Calculated properties

According to DFT-PBEsol, PtNiAl2 in I4/mmm has a calculated VBM–CBM gap of 0.00 eV.
According to PW91, the (010) surface of IrPtSi2 in P21/m (5.3 Å film) has a calculated VBM–CBM gap of 0.00 eV.